First-principles data

1. MgZn2HgSSe3 (Pm, #6): MACE-MPA-0 (machine-learned potential) E_form -0.72 eV per atom